{"formula": "epsilon-zinc hydroxide", "xc": "DFT (r2SCAN)", "r2SCAN-calculated ε_inf": 2.60}